Simulation summary

r2SCAN with HSE06 band edges run on TiCu2Al/SiGe(110) stack (remark: this method failed its lab check) finished: electron injection barrier = 0.63 eV, hole injection barrier = 0.40 eV
r2SCAN with HSE06 band edges run on crystalline Re3Zr on amorphous ZrO2 (remark: a learned potential made the glass; doubtful) finished: hole injection barrier = 4.045 eV
HSE06 + spin-orbit coupling run on Mg0.3125Cd0.125Zn0.5625O–Cd0.25Zn0.75O heterointerface grown on ZnO(0001) finished: barrier height for electrons going from Mg0.3125Cd0.125Zn0.5625O to Cd0.25Zn0.75O = -0.676 eV, theoretical band gap E_g of Mg0.3125Cd0.125Zn0.5625O = 2.692 eV, theoretical band gap E_g of Cd0.25Zn0.75O = 1.862 eV
HSE06 + spin-orbit coupling run on In0.5625Al0.3125Ga0.125Sb–In0.6875Al0.3125Sb heterointerface grown on In0.5625Ga0.4375Sb(001) finished: barrier height for electrons going from In0.5625Al0.3125Ga0.125Sb to In0.6875Al0.3125Sb = 0.039 eV, barrier height for holes going from In0.5625Al0.3125Ga0.125Sb to In0.6875Al0.3125Sb = -0.038 eV, theoretical band gap E_g of In0.5625Al0.3125Ga0.125Sb = 0.661 eV, theoretical band gap E_g of In0.6875Al0.3125Sb = 0.662 eV
r2SCAN+rVV10 run on I4/mmm Ba2ZrO4(001) on Pnma Nd2S3(101) finished: interfacial work of separation = 0.89 J/m², closest atomic contact across the interface = 2.19 Å, potential step due to the interface dipole = -1.57 eV
r2SCAN+rVV10 run on YF3(010)–Sc(0001) interface finished: separation between the metal and substrate slabs = 1.14 Å
r2SCAN+rVV10 run on Fddd TiGe2(111) on Pna21 ZnCl2(100) finished: closest atomic contact across the interface = 2.47 Å, potential step due to the interface dipole = -1.36 eV
r2SCAN+rVV10 with HSE06 band edges run on film of W5Si3(100) on 4H SiC(10-10) (remark: this method failed a lab check: a barrier's change between two metals on one substrate) finished: electron injection barrier = 1.54 eV, hole injection barrier = 1.61 eV
r2SCAN+rVV10 run on P-6m2 WN(10-10) on Fm-3m MgO(100) (remark: this method failed a lab check: work of separation) finished: interfacial work of separation = 1.87 J/m²
HSE06 + spin-orbit coupling run on ZnSe0.9375Te0.0625/Hg0.625Zn0.375S on ZnSe0.9375Te0.0625(001) finished: barrier height for electrons going from ZnSe0.9375Te0.0625 to Hg0.625Zn0.375S = -1.216 eV, barrier height for holes going from ZnSe0.9375Te0.0625 to Hg0.625Zn0.375S = 0.260 eV, theoretical band gap E_g of ZnSe0.9375Te0.0625 = 2.180 eV, theoretical band gap E_g of Hg0.625Zn0.375S = 1.224 eV
r2SCAN+rVV10 with HSE06 band edges run on Cs2TeBr6(111)/Bi2Te2Se(0001) interface finished: barrier height for holes going from Cs2TeBr6 to Bi2Te2Se = -0.97 eV
r2SCAN run on HfSn/AlGaAs2(110) stack finished: interface energy E_int = 0.36 J/m²
r2SCAN+rVV10 with HSE06 band edges run on CsICl2(11-20)/SiO2(100) [P4_12_12] interface finished: barrier height for holes going from CsICl2 to SiO2 = 0.96 eV, barrier height for electrons going from SiO2 to CsICl2 = -3.39 eV
r2SCAN+rVV10 run on TiTc(100)/HfSiO4(110) junction (remark: this method failed a lab check: work of separation) finished: interfacial work of separation = 1.62 J/m²
r2SCAN+rVV10 with HSE06 band edges run on LaVO4(010)/CaF2(111) interface finished: barrier height for holes going from LaVO4 to CaF2 = 1.65 eV, barrier height for electrons going from CaF2 to LaVO4 = -2.72 eV
HSE06 + spin-orbit coupling run on In0.8125Al0.1875As0.3125P0.6875–InP heterointerface grown on InP(110) finished: barrier height for electrons going from In0.8125Al0.1875As0.3125P0.6875 to InP = -0.090 eV, barrier height for holes going from In0.8125Al0.1875As0.3125P0.6875 to InP = 0.074 eV, theoretical band gap E_g of In0.8125Al0.1875As0.3125P0.6875 = 1.400 eV, theoretical band gap E_g of InP = 1.384 eV